First-principles data

- Fe2CoNi in P4/mmm: PET-OMat-S (machine-learned potential) lowest optical phonon frequency at Γ (imaginary shown as negative) 181.3 cm⁻¹
- ZrPtS4 in P2/m, -3% uniaxial strain along [010]: GGA-PBEsol calculated band gap 0.56 eV